Computed values

| Crystal | Space group | Method | Result |
|---|---|---|---|
| BaNiN | P4/mmm | DFT (r2SCAN) | average partial charge on barium by Bader partitioning 1.30 e; average partial charge on nickel by Bader partitioning 0.09 e; average partial charge on nitrogen by Bader partitioning -1.38 e |
| GdAlCO | R-3m | DFT (r2SCAN) | Gd 5d orbital occupancy per atom 1.6; centre of gravity of the occupied Gd 5d states with respect to the top of the valence band -4.34 eV; Gd 4f orbital occupancy per atom 7.1; centre of gravity of the occupied Gd 4f states with respect to the top of the valence band -4.44 eV; Al 3p orbital occupancy per atom 1.3; centre of gravity of the occupied Al 3p states with respect to the top of the valence band -5.12 eV |